With rev-vdW-DF2, we obtain for MoO2Cl2 adsorbed on Mo(110) precovered with 5.3 Cl per nm² (1.12 nm² cell) (remark: this method missed its lab check on clean surfaces; the layer rearranges into a higher form than its reference, and a lower one may exist; an adsorbed state may be short-lived; it may split as it lands) an adsorption energy E$_{ads}$ (negative = bound) of -3.63 eV and an adsorption energy difference from the bare surface (positive if weaker) of 1.36 eV. With PBE0-D3(BJ)/SMD//B3LYP-D4, we obtain for the aqueous cleavage of the Si-C bond of Si(CH2SiH3)2(OH)-CH2SiH3 (a cluster model of SiC or SiCO) by F⁻ (3 further explicit waters, etchant at 1 mol/L, associative path) (remark: this method missed its lab check) a ΔG$_{RC}$ relative to isolated reactants (T = 25 °C) of 19.7 kJ/mol, a Gibbs free energy change for forming the intermediate adduct from the separated reactants at 25 °C of 71.8 kJ/mol, a Gibbs free energy of TS2 (Si–C bond cleavage with H transfer) relative to the separated reactants at 25 °C of 150.2 kJ/mol and a Gibbs free energy of the product complex relative to the separated reactants at 25 °C of -35.2 kJ/mol. With ωB97M-V//ωB97X-D3(BJ), we obtain for gaseous WF2 (name: tungsten difluoride) (remark: a ground state's spin is unsure) a proportion of W 6s character in the vertically ionised molecular orbital of 68 %, a proportion of W 5d character in the vertically ionised molecular orbital of 31 % and a root-mean-square radius of the orbital emptied on vertical ionisation of 1.6 Å. With r2SCAN + dilute-defect thermodynamics with r2SCAN vibrations, we obtain for Zr on Si's site in ZrSi2 in Cmcm (site of multiplicity 4 and symmetry m2m, lowest such form found) (remark: not checked against measurements) a log10 of the equilibrium defect concentration per lattice site at 400 °C in the stoichiometric crystal of -28.2, a lg c$_{d}$ at thermal equilibrium, 400 °C, +0.2 at.% Si off stoichiometry, c$_{d}$ per lattice site of -36.8 and a lg c$_{d}$ at thermal equilibrium, 400 °C, +0.2 at.% Zr off stoichiometry, c$_{d}$ per lattice site of -11.0. Calculations on nitrogen on the silicon site in beta-Si$_{3}$N$_{4}$ in P6$_{3}$/m, hexagonal (charge 0, spin 1/2, about C1 symmetry, nucleus: Si with 4 N at 1.71 to 1.79 Å, 2.8 Å from the atom with the most spin) with DD-PBE0 on HSE06 geometries (remark: the isotropic part lacks core polarization) yield a ²⁹Si Fermi contact term of -16.2 MHz and an A$_{dip}$(²⁹Si) (A∥ = A$_{iso}$ + 2A_dip) of -1.78 MHz. With r2SCAN on r2SCAN+rVV10 geometries, we obtain for the reaction In-O + H2O → In-OH + H-O of one molecule with one In-O bond in non-crystalline In$_{2}$O$_{3}$ (minimum from a search over such bonds) (remark: the same calculation in r2SCAN+rVV10 missed its lab check on reaction energies; a learned potential made the glass; the search is unsure in glasses with a metal; the attacked bond doesn't fully break) a ΔE$_{r}$ with respect to the isolated gas molecule and the empty glass host (exothermic if < 0) of -0.41 eV. With r2SCAN+rVV10, we obtain for Re substituting for S in free-standing monolayer 2H-MoS$_{2}$ (remark: not checked against measurements) a formation energy when neutral (from hcp Re and α-S) of 6.22 eV. Calculations on an O atom (bonded to 4 Zn at 1.89 to 2.10 Å) in amorphous InGaZnO4 (cooled at 3 K/ps) (defect-free, quenched sample 5) with HSE06 on r2SCAN geometries (remark: such values missed their lab check; a learned potential made the glass) yield a ¹⁷O quadrupole coupling C_Q (eQV_zz/h) of -1.69 MHz.